First-principles data

crystal	space group	case	theory	remark	E$_{form}$ [eV]
Ti3ZnN	P63/mmc	neutral H interstitial, 30-atom cell, from the pure elements	r²SCAN+D3(BJ)-ATM	-	-0.24
TaNb$_4$Ga$_3$	C2/c, No. 15	neutral v$_{\mathrm{Ta}}$, 32-atom cell, chemical potentials of the pure elements	MS-PBEl	doubtful: it includes the strain energy of another functional's geometry	2.68
LaYBC$_2$	I4mm, No. 107	neutral v$_{\mathrm{La}}$, 25-atom cell, chemical potentials of the pure elements	PET-OMAD-S (machine-learned potential)	-	2.72
ordered ZnS$_{0.75}$Te$_{0.25}$	P$\bar{4}$m2, No. 115	neutral v$_{\mathrm{S}}$ (site 2 of 2), 32-atom cell, chemical potentials of the pure elements	HSE06	doubtful: it includes the strain energy of another functional's geometry	3.84
TaP	I41md	neutral C interstitial, 36-atom cell, Ta-rich	LDA	doubtful: it includes the strain energy of another functional's geometry	3.05
Y4AgSeS2	P2/m	neutral Ag-on-Se antisite, 32-atom cell, from the pure elements	HSE06	doubtful: it includes the strain energy of another functional's geometry	3.58
W$_4$Mo$_3$	C2/m, No. 12	neutral v$_{\mathrm{W}}$ (site 2 of 2), Mo-rich case, periodic cell with 28 atoms	HSE06	doubtful: it includes the strain energy of another functional's geometry	4.18
ZrPtNi$_4$	F$\bar{4}$3m, No. 216	neutral v$_{\mathrm{Ni}}$, 24-atom cell, chemical potentials of the pure elements	LDA	doubtful: it includes the strain energy of another functional's geometry	1.85